Computed values

According to DFT-PBEsol, the (311) surface of Rh (Fm-3m) (12.5 Å film) has a surface formation energy of 2.8 J m⁻².

According to DFT-PBE, cobalt monoboride (100) (Pnma, #62) (12.9 Å film) has a vacuum work function of 4.3 eV.

According to LAK, TeMoO6 (P4mm, #99) has an electron effective mass of 0.33 mₑ.

According to DFT-PBE, a neutral Te-on-Se antisite (6-fold site) in a sheet of Sc4Se3Te3 (20-atom cell, from the pure elements) has a formation energy of 0.8 eV.

As measured, SnSe2 (P-3m1) has an electron affinity of 5.18 eV (n-type). According to HSE06@PBE, a nanosheet of 1T-tin(IV) selenide (P-3m1, #164) (5 layers) has an electron affinity χ of 5.1 eV.

According to optB88-vdW, In incorporated on the Ga sublattice (site 2 of 2) in Ga2AlAs3 (P6_3mc, #186) (1 in 12) has a computed max. energy gap near EF of 0.561 eV and a computed HOMO-LUMO gap of 0.561 eV.

At the DFT-PBE level, Bi incorporated on the Ge sublattice (site 5 of 5) in Ni8Ge5Si3 (Pm, #6) (1 in 10) shows a lattice constant a of 5.361 Å, a lattice constant b of 3.469 Å, a c lattice constant of 11.67 Å, a mean dopant–neighbour distance over the 6 closest atoms of 2.603 Å and a relative change in mean atomic volume of 3.081 %.

Experimentally, AuAl2 (Fm-3m) has a = 6.012 Å (fluorite). According to DFT-r2SCAN, fluorite-type purple gold has a lattice constant a of 6.010 Å.

At the DFT-PBE level, TaSiC2 (P6_3mc, #186) shows a mean density of states in a window of roughly ±0.4 eV centred on EF of 0.341 states/eV per atom.

At the DFT-PBEsol level, B incorporated on the N sublattice (site 2 of 2) in TaNbN (P31m, #157) (1 in 9) shows a substitutional energy of 2.2 eV.

According to DFT-PBEsol, FeSc2S4 (Fd-3m, #227) has a net magnetic moment μ of 0.6 μ_B/atom.

According to HSE06@PBE, SnSiO4 (100) (Pmn2_1, #31) (8.9 Å film) has an electron affinity χ of 5.5 eV.

At the DFT-PBE level, CdZnSe2 (11-20) (P3m1, #156) (6.3 Å film) shows an average nearest-neighbour interatomic distance of 2.487 Å, a slab thickness between the outermost nuclei of 4.690 Å and a shortest nearest-neighbor distance of 2.404 Å.

At the DFT-HSE06 level, VNbO4 (Cmmm, #65) shows a largest local magnetic moment (spin contribution) of 1.474 Bohr magnetons.

At the r²SCAN+rVV10 level, a sheet of BiSbTe3 (R3m) (2 layers) (remark: doubtful) shows an E_vac − E_VBM of 5.0 eV.

According to DFT (LDA), the (100) surface of NbMoAs2 (Imm2) (6.7 Å film) has a vacuum work function of 4.6 eV.